Crystal & Space group & System & Theory & Result & experiment \\
\hline
SrSc2O2 & #139 & - & r2SCAN meta-GGA & volume per atom 20.4 A^3/atom & - \\
Y2TiO5(O2) & P-1 & - & r2SCAN+rVV10 & ΔH_f -2.97 eV atom⁻¹ & - \\
InWO & P-3 & - & r2SCAN+rVV10 & volume per atom 16.6 A^3/atom & - \\
Mg3TaO5 & #12 & - & r2SCAN meta-GGA & net magnetization 0.00 Bohr magnetons per atom & - \\
AlF & P1 & - & r2SCAN meta-GGA & D_calc 2.98 g/cm3; ΔE vs. competing phases 58 meV/atom; atomisation energy per atom 4.76 eV atom⁻¹; total DOS at the Fermi energy 0.11 per eV per atom & - \\
LaMo2O6 & #12 & - & r2SCAN+U & maximum atomic magnetic moment μ_max 1.02 Bohr magnetons; net magnetization 0.00 T; magnetic energy difference ΔE = E_other − E_FM (lowest-energy other order) -21 meV per magnetic atom & - \\
Th3CdAs2 & #63 & - & r2SCAN+rVV10 & D_calc 9.56 g/cm3; atomisation energy per atom 5.46 eV atom⁻¹; total DOS at the Fermi energy 0.78 per eV per atom & - \\
Ga2TaO5 & #9 & spin polarisation off & r2SCAN meta-GGA & D_calc 7.05 g/cm3; atomisation energy per atom 5.90 eV atom⁻¹ & - \\
FeNi2Pt2 & #83 & - & r2SCAN meta-GGA & maximum atomic magnetic moment μ_max 3.36 Bohr magnetons; net magnetization 1.02 T; Fermi-level spin polarization magnitude 66 %; magnetic energy difference ΔE = E_other − E_FM (lowest-energy other order) 38 meV per magnetic atom & - \\
MnFeIn2O6 & #59 & - & r2SCAN+U & ΔH_f -1.89 eV atom⁻¹ & - \\
CdAlSbSe & Pca21 & - & r2SCAN+rVV10 & elastic shear modulus 22 GPa; tensile modulus 59 GPa & - \\
Nb2SeO6 & P21 & - & r2SCAN+rVV10 & ΔH_f -2.39 eV atom⁻¹ & - \\
MgB2O4 & Pccn & - & r2SCAN meta-GGA & volume per atom 9.1 A^3/atom & - \\
Ba3Sn4Ge2 & P3m1 & - & r2SCAN meta-GGA & ΔH_f -0.66 eV atom⁻¹ & - \\
Li2FeF4 & #43 & - & r2SCAN+U & maximum atomic magnetic moment μ_max 3.44 Bohr magnetons; net magnetization 0.00 T; magnetic energy difference ΔE = E_other − E_FM (lowest-energy other order) -99 meV per magnetic atom & - \\
AgCd2InS4 & #31 & - & r2SCAN+rVV10 & D_calc 4.84 g/cm3; ΔE vs. competing phases 4 meV/atom; atomisation energy per atom 3.27 eV atom⁻¹ & - \\
Ti2Fe2C & #227 & - & r2SCAN meta-GGA & compression modulus 160 GPa & - \\
LiCuIn2Te4 & #7 & - & HSE06 hybrid DFT & theoretical direct gap E_g^dir 1.59 eV; theoretical SOC-corrected band gap 1.32 eV & - \\
Gd4NiCr2TiO12 & #2 & - & DFT (PBEsol) & theoretical direct gap E_g^dir 0.80 eV & - \\
Li4O & #164 & - & r2SCAN meta-GGA & total DOS at the Fermi energy 0.18 per eV per atom & - \\
La2Mn2Ge2N & C2/m & - & r2SCAN meta-GGA & ΔH_f -0.91 eV atom⁻¹ & - \\
Li5BiO & #33 & - & r2SCAN+rVV10 & volume per atom 15.1 A^3/atom & - \\
Hf3Cr2GaN & #227 & - & r2SCAN meta-GGA & compression modulus 146 GPa & - \\
TiVO4(NO3) & #186 & - & r2SCAN+rVV10 & D_calc 2.61 g/cm3; ΔE vs. competing phases 161 meV/atom; atomisation energy per atom 5.28 eV atom⁻¹ & - \\
Th2W2O7 & #227 & - & r2SCAN, by a search for non-collinear orders & net moment μ_net with unconstrained spin directions 0.00 μB per formula unit & - \\
Ta4N & #15 & - & r2SCAN meta-GGA & ΔH_f -0.59 eV atom⁻¹ & - \\
CsTlGe2Te3 & #198 & - & r2SCAN+rVV10 & theoretical electronic band gap 1.39 eV & - \\
Mg2WFe & #129 & - & r2SCAN meta-GGA & maximum atomic magnetic moment μ_max 2.96 Bohr magnetons; Fermi-level spin polarization magnitude 14 % & - \\
MnO & P42/mnm & transition: Néel & r2SCAN+U fit to orders & paramagnetic Curie temperature θ_p by total-energy mapping of magnetic orders -780 K & MnO (fcc, Fm-3m): Curie-Weiss temperature -610 K \\
MgGeBi2 & P-1 & - & r2SCAN+rVV10 & D_calc 7.25 g/cm3; ΔE vs. competing phases 75 meV/atom; atomisation energy per atom 2.80 eV atom⁻¹; total DOS at the Fermi energy 0.18 per eV per atom & - \\
Ti4BeB2 & #14 & - & r2SCAN meta-GGA & maximum atomic magnetic moment μ_max 0.30 Bohr magnetons; net magnetization 0.00 T; Fermi-level spin polarization magnitude 0.00 %; magnetic energy difference ΔE = E_other − E_FM (lowest-energy other order) -6 meV per magnetic atom & - \\
Sc3ZrIr4BiSb3 & P-43m & - & r2SCAN meta-GGA & D_calc 10.16 g/cm3; ΔE vs. competing phases 20 meV/atom; atomisation energy per atom 5.61 eV atom⁻¹; total DOS at the Fermi energy 0.74 per eV per atom & - \\